Simulation summary

Ru(0001) with one hcp-bound O atom per four top-layer Ru atoms (2×2 periodicity), surface Ru atom (bonded to 2 O and 9 Ru, and to Ti of the adsorbate; 1.3 Å below the adsorbate-free surface's top heavy atom) beside the adsorbed product of the step TiCl4 → TiCl3* + Cl*, 0.99 nm⁻² coverage
functional: PBEsol ΔSCF on r²SCAN+rVV10 geometries
remark: its lab check passed, but had no case like this; the product may have lower forms
Ru 3d5/2 core-level binding energy relative to EF (calibrated against one experimental peak): 280.00 eV
ruthenium 3d5/2 core-electron binding energy shift (ΔCEBE) from the same level in the substrate: 0.01 eV